First-principles data

| Crystal | Symmetry | System | Theory | Remark | Result |
|---|---|---|---|---|---|
| fcc Cu | - | vacancy-mediated Mn diffusion on the Cu sublattice, path: the lowest for long-range travel | RPBE | a rival form or path lies close; the same calculation in PBEsol missed its lab check | lowest eigenvalue of the saddle-point elastic dipole tensor relative to the orientation-averaged ground state (positive for lattice expansion) -0.7 eV; intermediate principal component of the activation elastic dipole, saddle point minus orientation-averaged ground state (positive if it expands the crystal) -0.1 eV; max. principal value of the migration dipole tensor, transition state minus orientational average of the ground state (> 0 for expansion) 5.1 eV |
| gas-phase ion-pair formation e⁻ + HfCl2(NMe2) → HfCl2⁺ + NMe2⁻ + e⁻ | - | - | r2SCAN-D4//ωB97X-D3(BJ) | not checked against measurements | 0 K thermochemical limit for the reaction 11.10 eV |
| amorphous In-Ga-Zn oxide (In:Ga:Zn = 3:1:1) | - | O atom (neighbours In at 2.05 Å (which has 6 O), In at 2.07 Å (5 O), In at 2.09 Å (6 O)), defect-free, quenched sample 2, 1 eV broadening, energy scale calibrated to ZnO's measured peak | LAK with a full core hole on r2SCAN geometries | such values missed their lab check; a learned potential made the glass | E_onset (O K-edge, σ = 0.25 Mb) 531.42 eV; E_centroid (O K-edge XAS, 528–548 eV) 538.62 eV; O K-edge XANES peak energy (peak 1 of 4) 533.0 eV; O K-edge NEXAFS peak energy (2nd peak out of 4) 535.5 eV; energy of the 3rd of 4 peaks in the O K-edge XAS spectrum 538.0 eV; O K-edge XAS peak position (4th of 4 peaks) 547.2 eV |
| AlN(0001) with 0.75 F per top-layer Al atom | - | surface F atom (bonded to Al, and to Hf of the adsorbate; 0.2 Å below the adsorbate-free surface's top heavy atom; one of 2 alike) beside intact adsorbed HfCl4, coverage 1.00 × 10¹⁴ cm⁻² | HSE06 ΔSCF on r2SCAN+rVV10 geometries | its lab check passed, but had no case like this; the slab has an unscreened polarization field; the slab's own field lowers the top's lines by roughly 0.55 eV against the substrate's; a bond of the surface opens | EB(F 1s) (adsorbate-free surface E_vac = 0, calibrated to one experimental line) 692.43 eV |
| a-In–Ga–Zn–O with cation ratio In:Ga:Zn = 1:2:1 | - | Ga atom (bonded to 4 O; 3.59 Å from the defect) at interstitial H (charge -1; as H on metal; nearest metals Ga at 1.5 Å, Ga at 2.7 Å, In at 2.8 Å, Ga at 3.0 Å and Ga at 3.0 Å) | DFT (r2SCAN) | not checked against measurements; a learned potential made the glass; usually not the lowest form at this charge; includes a lasting rearrangement of the glass; without the cell's charged background, about 0.2 eV higher per unit of positive charge; with the core hole its sign may differ | Ga 1s XPS binding energy shift (initial-state approximation) referenced to the mean of all Ga sites in the defect-free film 0.32 eV; initial-state Ga 1s core-level binding energy shift relative to the same atom in the defect-free structure 0.06 eV |
| α-AlF₃(011̄2) plus one AlF₃ unit | - | reaction Al* + 3 F* + 2 SiI4(g) → AlFI2(g) + 2 SiFI3(g) at the added Al atom (originally bonded to 5 F), A = 1.92 nm² per surface cell | r2SCAN+rVV10 | this method missed its lab check on which materials etch | overall reaction energy, normalized per atom removed 3.01 eV |
| non-crystalline InGaZnO₄ formed by cooling at 3 kelvin per picosecond | - | Zn atom (bonded to 4 O; 3.39 Å from the defect) at interstitial H (charge -1; as H on metal; nearest metals Zn at 1.6 Å, In at 1.8 Å, In at 3.4 Å, In at 3.4 Å and Zn at 3.4 Å) | LAK on r2SCAN geometries | such values missed their lab check; a learned potential made the glass; usually not the lowest form at this charge; includes a lasting rearrangement of the glass; the sign means little, as η is near 1 | C_Q (e²qQ/h) of ⁶⁷Zn 19.3 MHz |
| surface-fluorinated β-Ga₂O₃(010), 11.6 F nm⁻² | - | reaction GaCl2* + F* + HCl(g) → GaCl3* + HF(g) at a top Ga atom (originally bonded to 3 F and 2 O), A = 1.37 nm² per surface cell | r2SCAN+rVV10 | not checked against measurements; a state may be metastable; the surface is metastable, as it has a lower form | ΔE_rxn for the ligand-uptake step 0.60 eV |
| Lu-rich antiphase boundary on (1 0 0) with displacement vector 1/2[1 -1 0] in L12 Al3Lu | - | - | RPBE | not checked against measurements | antiphase boundary energy at the chemical potential of elemental Al 0.858 J/m^2 |
| hexagonal GaN | - | Sn_Ga defect, each chemical potential set to the energy per atom of the pure element | rev-vdW-DF2 with HSE06 band edges | not checked against measurements | defect formation energy with EF halfway between the VBM and CBM 1.53 eV; stable charge state q at midgap EF 1 e |
| pristine Ru(0001) | - | N atom (in C4H12N2Si; bonded to 2 C and Si) of reacted SiH2(NMe2)2 (split into C4H13N2Si (on Ru) and H (on Ru)), coverage 0.99 × 10¹⁴ cm⁻² | r2SCAN ΔSCF on r2SCAN+rVV10 geometries | its lab check passed, but had no case like this; other products may be lower | N 1s core-level binding energy (CLBE, Fermi-level reference, aligned to one measured peak) 398.18 eV |
| the reaction CH4* → CH3* + H* on Ni/Si-terminated NiSi(010) (axes b < a < c) | - | - | rev-vdW-DF2 | not checked against measurements | reaction energy with each species adsorbed separately -0.56 eV |
| bare W(110) surface | - | reaction HfCl4 → HfCl3* + Cl* at a full inhibitor layer of 3-hexyne (bound by hexyne → C6H9* + ½ H2; 3.4 per nm²), less one molecule per cell,, slab cell with a surface area of 1.48 nm² | optB88-vdW//r2SCAN+rVV10 | not checked against measurements; from a constrained structure, not a true saddle; the top may be a constrained point on the way into the layer | apparent activation energy relative to the separated reactants -0.47 eV; change in transition-state energy due to the inhibitor (inhibited − uninhibited, most favorable site on each) 1.97 eV |
| gas-phase dissociation AlMe2Cl → AlMeCl + CH3 | - | - | r2SCAN-D4//ωB97X-D3(BJ) | not checked against measurements | bond strength (BDE, 0 K) 3.26 eV |
| pristine Rh(111) | - | S atom (bonded to 3 Rh of the surface) of reacted COS (split into CO (on Rh) and S (on Rh)), coverage 1.01 × 10¹⁴ cm⁻² | r2SCAN ΔSCF on r2SCAN+rVV10 geometries | not checked against measurements; other products may be lower | S 2p3/2 binding energy shift relative to S bonded to C in gas-phase COS (work function of the adsorbate-free surface added) -4.01 eV; S 2p3/2 initial-state shift vs. C-bound S in COS(g), adsorbate-free surface work function added 0.46 eV; final-state contribution to the S 2p3/2 core-level shift relative to S bonded to C in gas-phase COS, with the work function of the adsorbate-free surface added -4.47 eV |
| gas-phase reaction between NbBr₅ and SiCl₃ yielding NbBr₄ and SiBrCl₃ by abstraction | - | - | ωB97M-V//ωB97X-D3(BJ) | this method missed its lab check on transition metals' reaction enthalpies | heat of reaction ΔH at 298 K -204.6 kJ mol⁻¹; ΔG_rxn (100 °C, 1 bar) -206.4 kJ mol⁻¹; ΔG_rxn (200 °C, 1 bar) -206.5 kJ mol⁻¹; ΔG_rxn (300 °C, 1 bar) -206.5 kJ mol⁻¹; ΔG_rxn (400 °C, 1 bar) -206.4 kJ mol⁻¹ |
| gas-phase reaction Sb(NEt2)3 + H2O → Sb(NEt2)2(OH) + HNEt2 | - | - | ωB97M-V//PBE0-D3(BJ) | not checked against measurements | heat of reaction at 298 K (ΔH, negative if exothermic) -29.1 kJ mol⁻¹; reaction Gibbs free energy at 298 K and 1 bar -41 kJ mol⁻¹; reaction Gibbs free energy at 500 K and 1 bar -52 kJ mol⁻¹; reaction Gibbs free energy at 700 K and 1 bar -62 kJ mol⁻¹ |
| a free-standing (110) film of 3 cation layers cut from polar orthorhombic (Pca21) Hf0.5Zr0.5O2 | - | polar axis c, Hf and Zr in alternate planes, bare | r2SCAN on r2SCAN+rVV10 geometries | not checked against measurements | relative energy of the parent bulk polymorph, referenced to bulk monoclinic P21/c 55.3 meV per cation |
| solid Ti(C5H5)(NMe2)2Cl | - | molecular crystal, space group P21/c, Z = 4 in the primitive cell | r2SCAN+rVV10//rev-vdW-DF2 | the same calculation in rev-vdW-DF2 missed its lab check on differences between like compounds; melting and decomposition are ignored | base-10 logarithm of the vapor pressure in Pa at 25 °C -1.0; base-10 logarithm of the vapor pressure in Pa at 75 °C 1.4; base-10 logarithm of the vapor pressure in Pa at 125 °C 3.2; sublimation temperature T_sub at a vapour pressure of 1 mmHg 366 K |
| oxygen interstitial at the coincident-site interface joining RuAl(110) to the Ti-terminated TiN(111) face | - | Γ = 1/1.64 atoms/nm², 13:21 interface supercell, twisted by 11.3°, TiN lattice strained 1.7% and -1.2% | DFT (r2SCAN) | not checked against measurements; an idealized interface, with no sites tried inside the TiN | ΔE_seg for the preferred segregation site, vs an interstitial site in bulk RuAl (<0 = bound) -2.33 eV |
| formation of the neutral complex [Cd(HPO₄)(H₂O)₅] from [Cd(H₂O)₇]²⁺ and HPO₄²⁻ with release of 2 H₂O in aqueous solution | - | ligand, in any protonation state: phosphate | DLPNO-CCSD(T)/CBS//B3LYP-D4 plus ωB97M-V/SMD solvation with no outer waters | the same calculation in ωB97M-V/SMD missed its lab check; the method's mean absolute error on like measurements is 9.5 log units | binding constant expressed as log10 K at 25 °C 11.7 |
| the fifth transition state in the aqueous cleavage of the Si-N bond of Si(NH2)2F-NHSiH3 (a cluster model of silicon nitride) by water (helped by NH3) | - | 3 further explicit waters, etchant at 1 mol/L, associative path; at this point: Si-N breaks | ωB97M-V/SMD//B3LYP-D4 | - | WBI(Si–N_leaving) 0.21; intrinsic atomic orbital partial charge on the central silicon atom 1.83 e; net atomic charge of the leaving N from IAO population analysis -0.97 e |
| Si(110) slab with H atoms on the remaining surface sites | - | band of the Si-H stretch of SiH bonded to three Si (mixed with the Ge-H stretch of GeH3 bonded to Si; 2 modes per cell) at the reacting site before the step GeH3* → GeH* + H2(g) (at two bonded surface atoms (Si-GeH3 and Si-H)), A_cell = 1.3 nm² | DFT (PBEsol) | - | intensity-weighted harmonic frequency ΣI_iω_i/ΣI_i 2087 cm⁻¹ |
| surface reaction SiN(CH₃)₂_ads → N(CH₃)₂_ads + Si_ads on single-crystal Mo(111) | - | - | harmonic transition-state theory on RPBE//rev-vdW-DF2 | - | log10 of the forward rate constant in s⁻¹ at 200 °C 10.8; log10 of the forward rate constant in s⁻¹ at 300 °C 11.3; log10 of the forward rate constant in s⁻¹ at 400 °C 11.6; log10 kb (s⁻¹ per site, unit coverages) at 300 °C 8.6 |
| gaseous FeCl(CO)⁺ | - | quintet, cation of: carbonylchloroiron | ωB97X-D3(BJ) | - | Hirshfeld charge on Fe 0.74 e; Hirshfeld charge on Cl -0.07 e; total Hirshfeld charge of the carbon monoxide ligand 0.33 e; Hirshfeld spin on Fe 3.69; Hirshfeld spin on Cl 0.26; Hirshfeld Nα − Nβ for the carbonyl ligand 0.05 |
| gaseous RhCl(cod) | - | cod: 1,5-cyclooctadiene | ωB97M-V//PBE0-D3(BJ) | - | ground-state spin multiplicity, M = 2S + 1 1 |
| wurtzite Al₀.₆₇Sc₀.₃₃N containing 4.17 at.% yttrium relative to total cations | - | zero external stress, single Al₃₀Sc₁₆Y₂N₄₈ SQS cell, concerted ferroelectric switching via layered hexagonal geometry | r2SCAN+rVV10 | - | transition-state cell volume normalised by the number of cation sites 22.51 Å^3; transition-state c/a ratio 1.278; theoretical band gap (at the transition state) 1.81 eV |
| MoP | P-6m2 | free-standing 0.81 nm diameter [10-10] nanowire, 20 atoms per repeat, as Mo10P10 | RPBE on rescaled r2SCAN geometries | partly reconstructed from the ideal cut | smearing-broadened DOS(EF) for an in-gap Fermi level 0.342 states/(eV atom) |
| amorphous Al₂O₃ surface bearing 7.2 OH groups per nm² | - | reaction O-H* + MoO2Cl2 → O-MoO2Cl* + HCl at a full inhibitor layer of butyl(dimethylamino)dimethylsilane (bound by SiMe2(nBu)(NMe2) + H* → SiC6H15* + C2H7N; 2.7 per nm²), A = 1.11 nm², P = 10 Pa | transition-state theory on HSE06-D3(BJ)//r2SCAN+rVV10 | not checked against measurements; one patch of a glass that a learned potential made; the slab has a lower form; with estimated vibrations | Arrhenius activation energy of the surface reaction starting from the adsorbed state at 400 °C 1.71 eV; log10(k/s⁻¹) from the adsorbed state at 400 °C -1.4; log10 kr (reverse reaction, kr in s⁻¹) at 400 °C 10.6; decadic logarithm of the reaction probability per incident molecule at 400 °C -14.8 |
| a-In–Ga–Zn–O with cation ratio In:Ga:Zn = 1:3:2 | - | Ga atom (bonded to 4 O; 3.88 Å from the defect) at interstitial H (charge -1; as H on metal; nearest metals Zn at 1.7 Å, In at 1.8 Å, Ga at 2.8 Å, In at 3.2 Å and Zn at 3.2 Å) | LAK on r2SCAN geometries | such values missed their lab check; a learned potential made the glass; the structure isn't a minimum in HSE06; usually not the lowest form at this charge | gallium-71 quadrupolar coupling C_Q 17.3 MHz |
| gaseous SnF4(NCMe) | - | NCMe: acetonitrile | PBE0-D3(BJ) | - | dipole moment 9.75 D; highest occupied molecular orbital (HOMO) energy -10.66 eV; theoretical H-L gap 8.85 eV; ZPE correction to the electronic energy 144.6 kJ mol⁻¹; standard molar entropy S°_m(298 K) 437 J/(mol K); harmonic frequency of the strongest IR band 659 cm⁻¹ |
| reaction [Zn(H₂O)₆]²⁺ + C₃H₃N₂⁻ ⇌ [Zn(C₃H₄N₂)(OH)(H₂O)₃]⁺ + 2 H₂O in aqueous solution | - | ligand, in any protonation state: pyrazole | PBE0-D3(BJ)/SMD//B3LYP-D4 with 12 explicit outer waters | the same calculation in ωB97M-V/SMD missed its lab check; the method's mean absolute error on like measurements is 2.2 log units | binding constant expressed as log10 K at 25 °C 10.2 |